DFT results

According to r2SCAN meta-GGA, Ge on C's site next to interstitial C in C in Fd-3m (charge -1, Cs symmetry, atom: the defect's C, with 3 C as neighbours) (remark: the defect has a further local mode, which wasn't calculated) has a maximum eigenvalue of the atom's 3×3 on-site Hessian block (all other atoms frozen) of 96.0 eV/Å², an on-site IFC (intermediate axis, other atoms fixed) of 75.2 eV/Å² and a smallest eigenvalue of the on-site force-constant matrix with all other atoms held fixed of 14.4 eV/Å².